compound, system, functional, remark, result
clean tungsten (110) surface, "reaction SiH2* → SiH* + H* (further dissociation; following SiH4 → SiH3* + H* and then SiH3* → SiH2* + H*; the grafted Si is bonded to four W of the surface), 1.13 nm² cell", RPBE//r2SCAN+rVV10, not checked against measurements, activation energy 0.03 eV; activation energy for the back reaction 0.39 eV
one Ne atom on free-standing graphene with a divacancy whose 4 rim atoms are replaced by O, at the transition state for passing through, r2SCAN+rVV10, -, "rim widening, average in-plane displacement of the nearest C atoms away from the permeant 0.01 Å"
α-cristobalite SiO2(101) with 4.9 single silanols per nm², "gain peak (mostly the O-H stretch of OH bonded to Hf and Si) in the infrared difference spectrum (after less before, reacting groups only, field normal to the surface, 20 cm-1 line width) of the step La-O-H* + HfCl4 → La-O-HfCl3* + HCl (earlier: LaCp3 binds at O-H and loses Cp as CpH, then H2O replaces the grafted group's Cp with OH, releasing CpH (twice)), 1.6 nm² cell", r2SCAN+rVV10, "not checked against measurements; other bonds also changed, which the equation doesn't show; the product may have lower forms", "gain in integrated IR intensity per cell, taken as that of one line of matching height 8.5 km/mol"
the reaction Al(CH3CH(CH2)CH3)2(N(CH3)2)* → Al(CH3CH(CH2)CH3)(N(CH3)2)* + CH3CH(CH2)CH3* on Al-terminated D023-ZrAl3(110), -, harmonic transition-state theory on optB88-vdW//rev-vdW-DF2, the same calculation in rev-vdW-DF2 missed its lab check on barriers; no saddle was found on the path, "log10 of the forward rate constant in s⁻¹ at 200 °C 10.7; log10 of the forward rate constant in s⁻¹ at 300 °C 11.1; log10 of the forward rate constant in s⁻¹ at 400 °C 11.4; log₁₀(k_−1/s⁻¹), reverse step, per site with θ = 1 for each reacting adsorbate, T = 300 °C 7.1; common logarithm of the reaction probability per molecule striking the surface from the gas at 300 °C 0.0"
vitreous WO3, "one N2 molecule, at one cell's bottleneck, centred 3.34 Å from the nearest atom of the undisturbed glass, closest contact N to O 3.12 Å", rev-vdW-DF2 on r2SCAN+rVV10 geometries, "not checked against measurements; a learned potential made the glass; its cells are open ones, with large voids; the gas only turns or shifts at the saddle; the barrier is only a lower bound for its path; a lower path may be missing", "permeation energy barrier ΔE_perm (top of the easiest pathway through the glass, with the free gas as zero) -0.13 eV; bottleneck energy of the easiest diffusion path through the glass, relative to the most stable site 0.20 eV"
amorphous Ga-Zn-O with Ga:Zn = 2:1, "Ga atom (with a share of the trapped electrons; neighbours O at 1.91, 1.92 and 1.94 Å; nearest metal Ga at 2.51 Å; 1.6 Å from the defect) at an O vacancy (charge 0; the missing O was bonded to 2 Ga and 1 Zn; nearest metals Ga at 1.5 Å, Ga at 1.6 Å, Zn at 3.3 Å, Ga at 3.3 Å and Ga at 3.5 Å)", r²SCAN, not checked against measurements; a learned potential made the glass; with the core hole its sign may differ, "initial-state contribution to the Ga 1s binding energy shift from the average over Ga atoms in the defect-free film 0.05 eV; Ga 1s binding energy shift in the initial-state approximation, relative to the same atom without the defect 0.00 eV"
cyclo-C(O)CCHCHCCCH2CH2_ads at the Ir(100) surface, -, rev-vdW-DF2, -, total net Bader charge summed over the adsorbate atoms -0.93 e; adsorption-induced work function change at a coverage of one adsorbate per 1.19 nm² -1.14 eV; highest harmonic vibrational frequency of the adsorbate 3054 1/cm
the reactant complex of the gas-phase abstraction Ir(EtCp)(CO)2 + O → Ir(cyclo[C(CH2CH2)CHCHCHCH])(CO)2 + OH, triplet, r2SCAN-D4//ωB97X-D3(BJ), not checked against measurements, enthalpy at 298 K with respect to the infinitely separated reactants -78.2 kJ mol⁻¹
elementary step HCOOH* → HCO* + OH* over Mo(110) at a (Cp) precoverage of 2.3 per nm², 1.75 nm² cell, r2SCAN+rVV10//rev-vdW-DF2, the same calculation in rev-vdW-DF2 missed its lab check on clean surfaces' barriers; the clean surface's cell may differ in width, "coverage-induced shift of the transition-state energy from its clean-surface value, both relative to the gas phase -0.05 eV"
Si₂Ge≡Si• centre near the interface of SiO2 on Si0.75Ge0.25(110) pseudomorphically strained to Si, "0.8 Å into the Si0.75Ge0.25 from interface 2, total charge 0, reaction: Si• + HF → Si-F + H", r²SCAN, "one path at one site in one model; the released atom ends up bonded, not free; not checked against measurements", barrier for the forward reaction 1.33 eV; barrier height for the reverse reaction 1.31 eV; total-energy change from initial to final state 0.02 eV
"rearranged form of amorphous HfO2 with F, then modified (O replaced by 2 F: 5.0 per nm²)", "recoil ejection of HfF5 from the surface, kick along the outward normal to the group HfF5 as a whole with ligands that it shared with its neighbours, which has 2 Hf-F and 4 F-Hf bonds to the surface and whose Hf lies 1.82 Å below the highest atom, 1.19 nm² cell at 0 K, one trajectory after a recoil of 7.741 eV, the departing fragment being the kicked atoms with any ligands that hung on them, less any that have broken away", r2SCAN molecular dynamics, "may be off, as the trajectory didn't conserve energy well; a learned potential made the glass", "F_restore on the departing fragment, t = 401.03 fs -0.12 eV/Å; F_restore on the departing fragment, t = 458.03 fs 0.01 eV/Å; F_restore on the departing fragment, t = 542.03 fs -0.08 eV/Å"
amorphous In-Zn-O with In:Zn = 1:1, "O atom (bonded to 2 In and 2 Zn; 3.07 Å from the defect) at an O vacancy holding two H (charge +2; as one H on metal and a hydroxyl; the missing O was bonded to 3 In and 1 Zn; nearest metals Zn at 1.8 Å, In at 2.2 Å, In at 2.3 Å, In at 2.8 Å and In at 3.0 Å)", LAK on r2SCAN geometries, such values missed their lab check; a learned potential made the glass, ¹⁷O QCC (C_Q) -3.46 MHz
[Co(NO3)(H2O)5]²⁺(aq) ⇌ [Co(NO3)(OH)(H2O)4]⁺(aq) + H⁺(aq), "ligand, in any protonation state: nitrate", r2SCAN-D4/SMD//B3LYP-D4 with 12 explicit outer waters, the same calculation in ωB97M-V/SMD missed its lab check; the method's mean absolute error on like measurements is 2.6 log units, pKa (25 °C) 2.6
GaAs, "Be_Ga-V_As, charge +1, spin 1/2, about Cs symmetry, nucleus: As with 4 Ga at 2.45 to 2.47 Å, 2.45 Å from the atom with the most spin", HSE06, this charge is never the stable one; the isotropic part lacks core polarization; in a test radical the isotropic part was over 25% off the all-electron value, Fermi contact hyperfine constant of ⁷⁵As 44.7 MHz; ⁷⁵As dipolar hyperfine coupling A_dip (A∥ = A_iso + 2A_dip) 15.5 MHz
a-In–Ga–Zn–O with cation ratio In:Ga:Zn = 1:2:1, "Ga atom (bonded to 4 O; 2.54 Å from the defect) at interstitial H (charge -1; as a hydroxyl; nearest metals Ga at 2.5 Å, Ga at 2.5 Å, Ga at 2.8 Å, In at 2.8 Å and In at 3.0 Å)", LAK on r2SCAN geometries, "such values missed their lab check; a learned potential made the glass; it may ionize in a larger cell; metals trap two of the electrons, and in HSE06 such forms are almost never as stable as charge +1; includes a lasting rearrangement of the glass", ⁷¹Ga quadrupole coupling C_Q (eQV_zz/h) -10.1 MHz
In_n cluster (n = 3) on a clean wurtzite ZnO(10-10) slab, unreacted with the surface, r2SCAN+rVV10, this method missed its lab check, energy of the heaped or upright form relative to the flat-lying form 0.95 eV